With r²SCAN, we obtain for ScMg2Pd2Zn (Pmc21) a width of the hyperbolic region of 0.00 eV and an average interband ε₂ between 800 and 2500 nm of 45.
Calculations on Ba2PaZrO6 (P4/mmm) with r²SCAN yield a width of the hyperbolic region of 0.52 eV and an average interband ε₂ between 800 and 2500 nm of 0.63.